[PBE] wurtzite ZnS (space group P63mc), (11-20) surface, 5.7 Å film: CBM depth below vacuum = 3.4 eV; vs lab value: ZnS (phase not stated): electron affinity 3.8 eV